Computed values

derived from AMSET without the carriers' screening of phonons (r²SCAN's bands fitted to HSE06's, with spin-orbit coupling), and from the phonons' Boltzmann equation (r²SCAN) gives HgCd3S4 in Pmn21 a maximum p-type thermoelectric figure of merit at 600 K (κ_L scaled from 300 K) of 0.458.
HSE06 hybrid DFT predicts that alpha-cadmium sulfate has a computed E_gap of 5.2 eV.
r²SCAN+rVV10 predicts that monoclinic Rb₂TeSe₄ in C2/m has a shear modulus of 12 GPa and a Young's modulus of 30 GPa.
r2SCAN meta-GGA gives La3Au3Bi4 in I-43d a volumetric mass density of 10.90 g/cc, a decomposition energy (negative if stable) of -71 meV/atom and an atomization energy per atom of 4.05 eV per atom.
r²SCAN+D4 predicts that trigonal As₂Te in P-3m1 has a volumetric mass density of 6.12 g/cc, a decomposition energy (negative if stable) of 53 meV/atom and an electronic density of states at the Fermi level N(E_F) of 0.05 per eV per atom.
r²SCAN+rVV10 predicts that tetragonal Nd₅GaTe₄ in I4/m has a volume of 31 Å^3/atom.
r2SCAN meta-GGA gives Cd2SeS in P3m1 a magnetization M of 0.0 μB/atom.
PBE0 predicts that geikielite (MgTiO3) in R-3 has a computed direct band gap of 6.16 eV, a volumetric mass density of 3.92 g/cc and a decomposition energy (negative if stable) of -10 meV/atom. In experiments on it, the band gap is 3.7 eV (geikielite) and the density is 3.85 g/cm³.
r2SCAN meta-GGA predicts that BaLaCuTe3 in Pnma has a magnetization M of 0.0 μB/atom.
r²SCAN+rVV10 predicts that the monoclinic KCu₃Te₂(001) surface in C2/m has an E_surf of 0.4 J/m².
r2SCAN meta-GGA gives LuCu4Be in R3m a ΔH_f of -0.2 eV per atom.
r2SCAN meta-GGA gives CsCl-type MnZn a shear modulus of 37 GPa and a Young's modulus of 99 GPa.
r2SCAN meta-GGA predicts that the orthorhombic Sc₂ZnN(041) surface in Cmcm has a work function Φ of 3.8 eV.
HSE06 hybrid DFT gives tetragonal Sr₄SbAsO in I4mm a computed E_gap of 1.8 eV.
HSE06 hybrid DFT predicts that tetragonal Ba₃Nb₂O₇ in I4/mmm has a computed E_gap of 0.0 eV.
r2SCAN meta-GGA gives Mg2OsH6 in Fm-3m a computed E_P at the smallest direct gap of 0.00 eV.